Simulation summary

## As2NiTb2 (P6_3/mmc)
r²SCAN results
reflectance (450 nm): 37 %
reflectance (550 nm): 41 %
reflectance (633 nm): 43 %
reflectance (650 nm): 42 %

## HfCoNi2 (P4/mmm)
r²SCAN results
calculated band gap with spin-orbit coupling: 0.00 eV

## RhPt3Si4 (Pm)
r²SCAN results
elastic constant (C46): -4.1 GPa

## Hf6MnBi2 (P-62m)
r²SCAN results
mean Bader basin volume (Hf): 18.6 Å³
mean Bader basin volume (Mn): 21.2 Å³
mean Bader basin volume (Bi): 31.5 Å³

## Se2Yb (P4/nmm)
r²SCAN results
magnetisation: 0.11 T
spin polarisation at Fermi level: -88 %

## HfO4V (C2/m)
r2SCAN+U results
sizes of spin moments (with spin-orbit coupling, V): 0.74 μB
net spin moment (with spin-orbit coupling): 1.00 μB per formula unit

## Sr3Al3N5 (P-1)
r²SCAN results
electron density of states mass: 0.35 m_e
effective density of conduction states at 300 K: 5.1e+18 per cm³
distance to the next conduction band: 0.91 eV
hole mass: 2.8 m_e
hole density of states mass: 5.1 m_e
effective density of valence states at 300 K: 2.9e+20 per cm³

## As2Np (P4/nmm)
r²SCAN results
mean Bader charge (Np): 1.61 e
mean Bader charge (As): -0.80 e

## AlRh4Ti2Y (R-3m)
r²SCAN results
nearest neighbours (Rh–Al): 2.49 Å
nearest neighbours (Ti–Rh): 2.61 Å
nearest neighbours (Y–Rh): 2.89 Å

## C8H10FeN4O6S2 (P-1)
r2SCAN+rVV10 results
electrons per atom (filled shells, N 2p): 3.0
band centre from the valence band top (filled shells, N 2p): -7.20 eV
electrons per atom (filled shells, H 1s): 0.4
band centre from the valence band top (filled shells, H 1s): -9.07 eV
electrons per atom (filled shells, S 3p): 4.4
band centre from the valence band top (filled shells, S 3p): -3.24 eV

## CrFe6Ge (P4/mmm)
r²SCAN results
states at the Fermi level: 0.91 per eV per atom

## C10H16ClN (P2_1)
r2SCAN+rVV10 results
elastic constant (C11): 16.4 GPa
elastic constant (C12): 7.5 GPa
elastic constant (C13): 5.8 GPa
elastic constant (C22): 14.9 GPa
elastic constant (C23): 7.4 GPa
elastic constant (C33): 16.9 GPa

## NaAuGa3 (I4mm)
r²SCAN results
width of hyperbolic range: 0.00 eV
mean interband ε2 from 800 to 2500 nm: 27

## Br2ClMo (Pmmn)
r2SCAN+U+rVV10 shifted to the HSE06 gap results
refractive index at 589 nm (along a): 2.40
refractive index at 589 nm (along b): 2.14
refractive index at 589 nm (along c): 2.20

## C20H26Cl6N6O4Pu (P-1)
r2SCAN+rVV10 results
net moment: 0.0 μB/atom

## BNbRu (Pmma)
r²SCAN results
plasma frequency: 3.24 eV
rms Fermi velocity: 3.04 ×10⁵ m/s
resistivity times mean free path: 15.5 ×10⁻¹⁶ Ω m²
lowest plasma frequency: 1.91 eV
highest plasma frequency: 4.67 eV
resistivity times mean free path along best axis: 7.96 ×10⁻¹⁶ Ω m²